Simulation summary

At the r2SCAN meta-GGA level, an O atom (bonded to 2 In and 1 Ga; to 3 In and 1 Ga without the defect; 2.97 Å from the defect) at interstitial H (charge -1; as a hydroxyl; nearest metals Ga at 2.4 Å, Zn at 2.5 Å, In at 2.5 Å, Zn at 3.0 Å and In at 3.0 Å) in low-density a-InGaZnO$_{4}$ model with ρ = 4.75 g·cm⁻³ (remark: such values missed their lab check; a learned potential made the glass; it may ionize in a larger cell; metals trap two of the electrons, and in HSE06 such forms are almost never as stable as charge +1; the sign means little, as η is near 1) shows a nuclear quadrupole coupling constant C_Q of ¹⁷O of 5.05 MHz and an asymmetry parameter of the nuclear quadrupole interaction of 0.98.
According to HSE06 on r2SCAN geometries, an O atom (bonded to 1 Ga and 2 Zn; 2.73 Å from the defect) at an O vacancy holding one H (charge +1; as H on metal; the missing O was bonded to 1 In and 3 Zn; nearest metals In at 2.0 Å, Zn at 2.1 Å, Zn at 2.2 Å, Zn at 2.7 Å and Zn at 3.2 Å) in amorphous In-Ga-Zn oxide (In:Ga:Zn = 3:1:1) (remark: such values missed their lab check; a learned potential made the glass; the sign means little, as η is near 1) has a nuclear quadrupole coupling constant C_Q of ¹⁷O of -4.39 MHz.
At the HSE06 on r2SCAN geometries level, an O atom (bonded to 4 In; 3.00 Å from the defect) at interstitial H (charge -1; as H on metal; nearest metals In at 1.8 Å, In at 1.9 Å, In at 2.8 Å, In at 2.9 Å and In at 3.5 Å) in amorphous In2O3 (remark: such values missed their lab check; a learned potential made the glass; usually not the lowest form at this charge) shows a nuclear quadrupole coupling constant C_Q of ¹⁷O of -2.88 MHz.
According to LAK on r2SCAN geometries, an O atom (bonded to 3 Ga; 2.66 Å from the defect) at an O vacancy holding one H (charge -1; as H on metal; the missing O was bonded to 4 Ga; nearest metals Ga at 1.2 Å, Ga at 1.5 Å, Ga at 3.2 Å, Ga at 3.4 Å and Ga at 3.4 Å) in amorphous Ga2O3 (remark: such values missed their lab check; a learned potential made the glass; metals trap two of the electrons, and in HSE06 such forms are almost never as stable as charge +1) has a nuclear quadrupole coupling constant C_Q of ¹⁷O of 5.93 MHz.
At the r2SCAN meta-GGA level, an O atom (bonded to 2 In and 1 Ga; 2.22 Å from the defect) at interstitial H (charge -1; as a hydroxyl; nearest metals In at 2.4 Å, In at 2.5 Å, In at 2.6 Å, Ga at 2.8 Å and In at 3.1 Å) in amorphous indium-gallium oxide (2:1 In:Ga) (remark: such values missed their lab check; a learned potential made the glass; the structure isn't a minimum in HSE06; it may ionize in a larger cell; metals trap two of the electrons, and in HSE06 such forms are almost never as stable as charge +1) shows a nuclear quadrupole coupling constant C_Q of ¹⁷O of 4.71 MHz and an asymmetry parameter of the nuclear quadrupole interaction of 0.67.
At the HSE06 on r2SCAN geometries level, an O atom (of a hydroxyl; neighbours Ga at 2.02 Å (which has 3 O), In at 2.19 Å (5 O), In at 2.29 Å (7 O); H at 1.043 Å; 1.04 Å from the defect) at interstitial H (charge -1; as a hydroxyl; nearest metals Ga at 2.4 Å, In at 2.7 Å, In at 2.7 Å, In at 2.8 Å and In at 2.8 Å) in amorphous mixed oxide of indium, gallium and zinc in the atomic proportions 2:1:1 (remark: such values missed their lab check; a learned potential made the glass; metals trap two of the electrons, and in HSE06 such forms are almost never as stable as charge +1) shows a nuclear quadrupole coupling constant C_Q of ¹⁷O of 3.15 MHz and an asymmetry parameter of the nuclear quadrupole interaction of 0.60.
At the r2SCAN meta-GGA level, an O atom (bonded to 2 In and 2 Zn at 1.89 to 2.28 Å) in amorphous In-Zn oxide (In:Zn = 5:1) (defect-free, quenched sample 1) (remark: such values missed their lab check; a learned potential made the glass) shows a nuclear quadrupole coupling constant C_Q of ¹⁷O of -2.33 MHz and an asymmetry parameter of the nuclear quadrupole interaction of 0.17.
According to LAK on r2SCAN geometries, an O atom (bonded to 2 In and 2 Zn; 3.41 Å from the defect) at interstitial H (charge -1; as H on metal; nearest metals Zn at 1.5 Å, Zn at 1.9 Å, Zn at 2.3 Å, In at 2.7 Å and Zn at 3.3 Å) in amorphous In-Ga-Zn oxide (In:Ga:Zn = 2:1:2) (remark: such values missed their lab check; a learned potential made the glass; usually not the lowest form at this charge; includes a lasting rearrangement of the glass) has a nuclear quadrupole coupling constant C_Q of ¹⁷O of -1.44 MHz.
At the r2SCAN meta-GGA level, an O atom (bonded to 2 In and 2 Zn; 3.86 Å from the defect) at an O vacancy (charge 0; the missing O was bonded to 4 Zn; nearest metals Zn at 1.7 Å, Zn at 1.9 Å, Zn at 1.9 Å, Zn at 3.0 Å and In at 3.4 Å) in amorphous mixed oxide of indium, gallium and zinc in the atomic proportions 1:1:4 (remark: such values missed their lab check; a learned potential made the glass) shows a nuclear quadrupole coupling constant C_Q of ¹⁷O of -2.78 MHz and an asymmetry parameter of the nuclear quadrupole interaction of 0.29.
According to HSE06 on r2SCAN geometries, an O atom (bonded to 2 Ga and 2 Zn; 2.85 Å from the defect) at an O vacancy holding one H (charge +1; as H on metal; the missing O was bonded to 1 Ga and 3 Zn; nearest metals Ga at 1.7 Å, Zn at 2.1 Å, Zn at 2.1 Å, Zn at 2.3 Å and Ga at 3.0 Å) in amorphous mixed oxide of indium, gallium and zinc in the atomic proportions 1:3:2 (remark: such values missed their lab check; a learned potential made the glass; the sign means little, as η is near 1) has a nuclear quadrupole coupling constant C_Q of ¹⁷O of 2.58 MHz.